Simulation summary

[r²SCAN on HSE06 geometries] silicon-I, Co interstitial defect, charge +1, spin 1, about Td symmetry, nucleus: Si with 4 Si at 2.35 to 2.36 Å, 4.78 Å from the atom with the most spin, mean of 4 alike (remark: the isotropic part lacks core polarization): Fermi-contact hyperfine coupling a for silicon-29 = 2.65 MHz, A_dip(²⁹Si) (A∥ = A_iso + 2A_dip) = 0.03 MHz